{"compound": "FrNbF6", "space_group": "R-3", "system": "(11-20)-oriented surface, 4.1 Å thick film", "method": "DFT-PBEsol", "average nearest-neighbor distance ⟨d_NN⟩ [Å]": 2.039, "slab thickness between the outermost nuclei [Å]": 2.652, "separation of the closest pair of atoms [Å]": 1.902}
{"compound": "TiMo4", "space_group": "R-3m", "system": "(0001)-oriented surface, 18.1 Å thick film", "method": "DFT-r2SCAN", "average nearest-neighbor distance ⟨d_NN⟩ [Å]": 2.636, "slab thickness between the outermost nuclei [Å]": 16.75, "separation of the closest pair of atoms [Å]": 2.461}